Computed values

Ru(0001) with a (2×2) overlayer of 0.25 ML O in hcp hollow sites, reaction Ru(EtCp)2 → C14H17Ru* + H* (by C-H scission, on the surface's metal atoms; Ru(EtCp)2 = bis(ethylcyclopentadienyl)ruthenium) at a full inhibitor layer of butanethiol (bound by BuSH → C4H9S* + ½ H2; 5.7 per nm²), A = 1.76 nm² per cell; rev-vdW-DF2//r2SCAN+rVV10 (remark: not checked against measurements; from a constrained structure, not a true saddle); ΔE$_{TS}$ (vs. separated reactants) 5.70 eV; activation barrier from the adsorbed state 6.15 eV; shift of the transition-state energy by the inhibitor, inhibited less uninhibited surface, each at its best site 6.51 eV
amorphous HfO2 with 6.7 OH per nm², reaction Hf(NEtMe)4 → HfC12H32N4(H)* (in which the surface's O-H bond parts, with what it took from the surface in brackets; Hf(NEtMe)4 = tetrakis(ethylmethylamido)hafnium) at a full inhibitor layer of (dimethylamino)trimethylsilane (bound by SiMe3(NMe2) + H* → SiC3H9* + C2H7N; 2.5 per nm²), 1.19 nm² cell, gas at 10 Pa; transition-state theory on r2SCAN+rVV10 (remark: not checked against measurements; a product has no bond to the surface, and might desorb; an unconfirmed saddle; one patch of a glass that a learned potential made; with estimated vibrations); log10 of the backward rate constant (s⁻¹) at 250 °C 12.6
clean W(110), reaction MoOCl4 → MoOCl3* + Cl* at a full inhibitor layer of aniline (bound by aniline → C6H6N* + ½ H2; 2.7 per nm²), less one molecule per cell,, A = 1.48 nm² per cell; r2SCAN+rVV10 (remark: not checked against measurements; from a constrained structure, not a true saddle); ΔE$_{TS}$ (vs. separated reactants) -5.71 eV; activation barrier from the adsorbed state 0.57 eV
alpha-cristobalite SiO$_2$(101) with 4.9 surface NH$_2$ sites/nm², tetrakis(ethylmethylamido)hafnium adsorbed, 1.63 nm² surface unit cell, gas-phase pressure of 10 Pa; transition-state theory on r2SCAN+rVV10 (remark: not checked against measurements; the slab has a lower form; the surface is metastable, as it has a lower form); base-10 logarithm of the equilibrium fractional coverage of the intact adsorbate at 250 °C, without reactions -9.4
pristine TiN(100), dicarbonyl(methylcyclopentadienyl)(nitrosyl)molybdenum adsorbed on a full inhibitor layer of bis(dimethylamino)dimethylsilane (bound by SiMe2(NMe2)2 → SiC4H12N* + C2H6N*; 1.1 per nm²), A = 1.78 nm² per cell; transition-state theory on rev-vdW-DF2//r2SCAN+rVV10 (remark: not checked against measurements; it binds more strongly between the inhibitors; with estimated vibrations); base-10 logarithm of the rate constant for desorption of the intact molecule in s⁻¹ at 150 °C 8.6
clean Cu(111), reaction Ru(PhEt)(Et-chd) → C16H21Ru* + H* (by C-H scission; Ru(PhEt)(Et-chd) = (1-ethyl-1,4-cyclohexadiene)(ethylbenzene)ruthenium), A = 1.48 nm² per cell; optB88-vdW//r2SCAN+rVV10 (remark: r2SCAN+rVV10 missed its lab check on barriers; a lower path may exist); activation barrier from the adsorbed state 1.37 eV; ΔE$_{TS}$ (vs. separated reactants) 0.26 eV